Simulation summary

Calculations on the In vacancy (V_In) in cubic indium monophosphide [F-43m, no. 216] (charge -1, spin 1, about C2v symmetry, nucleus: P with 4 In at 2.56 to 2.57 Å, 4.08 Å from the atom with the most spin, mean of 2 alike) with hybrid DFT (HSE06) (remark: a lower, rearranged state exists; the ground state is unsure; the isotropic part lacks core polarization) yield an isotropic ³¹P hyperfine coupling constant of 15.0 MHz and a b(³¹P) (A∥ = a + 2b) of 7.52 MHz.

Calculations on P on Si's site next to a vacancy of Si in 4H-SiC [P63mc] (4H polytype, charge -1, spin 1, on the hexagonal site of Si and the quasi-cubic site of Si, about Cs symmetry, nucleus: P with 4 C at 1.69 to 1.86 Å, part of the defect, 3.73 Å from the atom with the most spin) with PBEsol on HSE06 geometries (remark: the isotropic part lacks core polarization; in a test radical the isotropic part was over 25% off the all-electron value) yield an isotropic ³¹P hyperfine coupling constant of -2.13 MHz and a b(³¹P) (A∥ = a + 2b) of 0.49 MHz.